With r2SCAN+rVV10, we obtain for a Cl atom (bonded to 2 Zn of the surface) of reacted HCl (split into Cl (on Zn) and H (on O)) on bare amorphous InGaZnO4 (coverage 0.86 per nm²) (remark: one small patch, and a learned potential made the glass; other products may be lower) a shortest Cl–Zn bond length to the surface of 2.31 Å, a Cl-Zn bond length to surface (max) of 2.40 Å and a vertical distance above the highest heavy atom of the adsorbate-free surface of 0.3 Å.